formula, symmetry, case, method, remark, net unpaired spin on all oxygen atoms combined [electrons], net unpaired spin on all silicon atoms combined [electrons], net unpaired spin on all zirconium atoms combined [electrons]
monoclinic zirconia, No. 14, "native oxygen interstitial next to silicon on the zirconium site, q = -1, S = 1/2, approximately C1 symmetry", r²SCAN on HSE06 geometries, this charge is never the stable one, 1.00, 0.01, -0.02